Crystal; Symmetry; System; Functional; Remark; Result
rock-salt indium monotelluride; -; -2.4% biaxial strain parallel to (111); MACE-MPA-0 (machine-learned potential); without LO-TO splitting; highest zone-center phonon frequency 76 cm⁻¹
FeInCaF₆; P3m1, #156; -; DFT (r2SCAN); -; lowest optical phonon at the zone centre (negative if imaginary) -128.7 cm⁻¹
PtSnS₄; P3m1, #156; (1,1) superlattice; r2SCAN+D3(BJ); -; formation energy -0.53 eV per atom
ordered CaSe₀.₅Te₀.₅; P6̄m2, #187; -; DFT (r2SCAN); -; volume 36.2 Å³ per atom